First-principles data

Compound	Case	Method	Remark	Surface energy [J/m2]
hauerite (manganese disulphide)	(110) slab	r2SCAN	may be polar	0.63